Calculated properties

## Li5Pb2Cl13 (P-1), gap: HSE06, wavelength: 589, thickness: 500
r2SCAN with spin-orbit coupling, by independent particles and with the shift to HSE06's gap, at 589 nm results
refractive index at 589 nm including spin-orbit coupling (for photon energies below the direct gap): 2.07
SOC-included birefringence at 589 nm (if the photon energy is less than the direct gap): 0.096